RPBE + harmonic transition-state theory on rescaled rev-vdW-DF2 geometries and vibrations run on F diffusion into the stepped Rh(211) surface, 1.4 F/nm², most stable surface site → most stable subsurface site within the top 2.15 Å (remark: not checked against measurements; the saddle leads to a state with a displaced host atom) finished: decadic logarithm of the 200 °C rate coefficient in s⁻¹ = -33.0, decadic logarithm of the 300 °C rate coefficient in s⁻¹ = -25.1, decadic logarithm of the 400 °C rate coefficient in s⁻¹ = -19.5
BEEF-vdW + harmonic transition-state theory on rescaled rev-vdW-DF2 geometries and vibrations run on inward diffusion of F at the Si-terminated ZrSi2(021) surface, axes c < a < b, the most weakly bound atom of an adsorbed layer of 9.8 F atoms/nm² (6 per cell), with the others left on the surface, from its most stable site up to 2.58 Å deep to that 2.58 to 5.16 Å deep (remark: not checked against measurements; metastable, as a structure with a displaced host atom lies lower; the saddle leads to a state with another adatom moved) finished: decadic logarithm of the 200 °C rate coefficient in s⁻¹ = 5.6, decadic logarithm of the 300 °C rate coefficient in s⁻¹ = 6.9, decadic logarithm of the 400 °C rate coefficient in s⁻¹ = 7.8
r²SCAN+rVV10 + harmonic transition-state theory on rescaled rev-vdW-DF2 geometries and vibrations run on F out-diffusion at the Ni/Si-terminated NiSi(111) surface, b<a<c axes, the most weakly bound of 4 adsorbed F atoms per cell (5.2 atoms/nm²), the others staying on the surface, from the minimum-energy site in the 2.15–4.3 Å depth range to the minimum-energy site in the 0–2.15 Å depth range (remark: not checked against measurements) finished: decadic logarithm of the 200 °C rate coefficient in s⁻¹ = 3.0, decadic logarithm of the 300 °C rate coefficient in s⁻¹ = 4.7, decadic logarithm of the 400 °C rate coefficient in s⁻¹ = 5.9
transition-state theory on r²SCAN+rVV10 run on amorphous SiBCN containing 8 atomic percent hydrogen (modeled as Si28B24N54C8H10), reaction Si-N + CH3OH → Si-OCH3 + H-N of one molecule with one Si-N bond, attack on the Si of one SiN4 unit, at a 1.84 Å bond selected for a low-lying TS and product, leaving N shared by 3 Si at 108° and 129° to that bond (remark: not checked against measurements; the glass is a bond-switching model; this glass's gap and easiest reactions may be those of defects; may be several orders of magnitude too high; no tunnelling or back reaction) finished: common logarithm of the rate constant in s⁻¹ at T = 25 °C, given a molecule neighboring the bond = 5.9, reaction rate per bond at 25 °C in equilibrium with a gas reservoir at 1 bar (log10 of the value in s⁻¹) = 5.9
r²SCAN+rVV10 + harmonic transition-state theory on rescaled rev-vdW-DF2 geometries and vibrations run on inward migration of hydrogen at the Al/Ru-terminated (110) surface of RuAl, from the most stable adsorbed state of H to its most stable absorbed state at depth ≤ 2.15 Å, at 1.3 atoms/nm², tunneling ignored (remark: not checked against measurements; the slab may have a lower magnetic state) finished: decadic logarithm of the 200 °C rate coefficient in s⁻¹ = 0.8, decadic logarithm of the 300 °C rate coefficient in s⁻¹ = 2.9, decadic logarithm of the 400 °C rate coefficient in s⁻¹ = 4.5
BEEF-vdW + harmonic transition-state theory on rescaled rev-vdW-DF2 geometries and vibrations run on outward diffusion of N at the Co/Si-terminated CoSi(100) surface, 1.3 N atoms/nm², from its most stable site up to 2.15 Å deep to that on the surface (remark: not checked against measurements) finished: decadic logarithm of the 200 °C rate coefficient in s⁻¹ = 7.5, decadic logarithm of the 300 °C rate coefficient in s⁻¹ = 8.5, decadic logarithm of the 400 °C rate coefficient in s⁻¹ = 9.2
RPBE + harmonic transition-state theory on rescaled rev-vdW-DF2 geometries and vibrations run on inward diffusion of F at the Co/Si-terminated CoSi2(110) surface, the most weakly bound atom of an adsorbed layer of 4.9 F atoms/nm² (4 per cell), with the others left on the surface, from its most stable site up to 2.15 Å deep to that 2.15 to 4.3 Å deep (remark: not checked against measurements; metastable, as a structure with a displaced host atom lies over 1 eV lower) finished: decadic logarithm of the 200 °C rate coefficient in s⁻¹ = 8.2, decadic logarithm of the 300 °C rate coefficient in s⁻¹ = 9.1, decadic logarithm of the 400 °C rate coefficient in s⁻¹ = 9.7
transition-state theory on r²SCAN+rVV10 run on amorphous SrTiO3, reaction Sr-O + H2 → Sr-H + H-O of one molecule with one Sr-O bond, at one 2.48 Å bond picked as typical, with the attacked Sr bonded to 6 O, and the leaving O to 1 Ti and 3 Sr at angles of 99°, 110° and 149° to the bond (remark: not checked against measurements; a learned potential made the glass; other bonds change too; may be several orders of magnitude too high; the search is unsure in glasses with a metal; reducing the cations instead may be far more favourable; the attacked bond doesn't fully break; no tunnelling or back reaction) finished: common logarithm of the rate constant in s⁻¹ at T = 25 °C, given a molecule neighboring the bond = -10.5, reaction rate per bond at 25 °C in equilibrium with a gas reservoir at 1 bar (log10 of the value in s⁻¹) = -27.5
r²SCAN+rVV10 + harmonic transition-state theory on rescaled rev-vdW-DF2 geometries and vibrations run on hydrogen diffusion from below toward the Mo(111) surface, 1.9 H atoms per nm², from the lowest-energy site 2.15–4.3 Å below the surface to the lowest-energy site up to 2.15 Å below it, without tunneling (remark: the same calculation in rev-vdW-DF2 missed its lab check) finished: decadic logarithm of the 200 °C rate coefficient in s⁻¹ = 10.5, decadic logarithm of the 300 °C rate coefficient in s⁻¹ = 11.0, decadic logarithm of the 400 °C rate coefficient in s⁻¹ = 11.4
BEEF-vdW + harmonic transition-state theory on rescaled rev-vdW-DF2 geometries and vibrations run on outward diffusion of H at the Al-terminated NiAl(100) surface, 1.5 H atoms/nm², from its most stable site up to 2.15 Å deep to that on the surface, no tunneling (remark: not checked against measurements) finished: decadic logarithm of the 200 °C rate coefficient in s⁻¹ = 12.2, decadic logarithm of the 300 °C rate coefficient in s⁻¹ = 12.4, decadic logarithm of the 400 °C rate coefficient in s⁻¹ = 12.5
BEEF-vdW + harmonic transition-state theory on rescaled rev-vdW-DF2 geometries and vibrations run on B out-diffusion at the Si/Ti-terminated TiSi(210) surface, axes b < c < a, 1.0 B atoms/nm², from its most stable site up to 2.15 Å deep to that on the surface (remark: not checked against measurements; run without spin, though it may be magnetic; a host atom moved far off its site; the saddle leads to a state with a displaced host atom) finished: decadic logarithm of the 200 °C rate coefficient in s⁻¹ = -9.2, decadic logarithm of the 300 °C rate coefficient in s⁻¹ = -5.3, decadic logarithm of the 400 °C rate coefficient in s⁻¹ = -2.6
rev-vdW-DF2 + harmonic transition-state theory run on O penetration into Ru(10-10), adsorbed oxygen at 14.4 atoms per nm² (10 per cell), only the most loosely bound atom leaving the adlayer, from its most favorable surface site to its most favorable site at most 2.15 Å below the surface (remark: not checked against measurements; metastable, as a structure with a displaced host atom lies lower) finished: decadic logarithm of the 200 °C rate coefficient in s⁻¹ = 3.8, decadic logarithm of the 300 °C rate coefficient in s⁻¹ = 5.4, decadic logarithm of the 400 °C rate coefficient in s⁻¹ = 6.6